DFT results

| compound | system | functional | remark | F character of the CBM [%] | minority-spin CBM minus majority-spin CBM [eV] |
|---|---|---|---|---|---|
| hexagonal MoTe2 (2H, P63/mmc) with 6.25% F occupancy of the Te site (1.6×10²¹ F atoms/cm³) | bulk layered crystal, periodic array of neutral dopants, at the undoped r2SCAN+rVV10 lattice, site symmetry 3m, no spin-orbit coupling | HSE06 on r2SCAN+rVV10 geometries | not checked against measurements; another form is close in energy, and other methods may prefer it | 0.2 | -0.039 |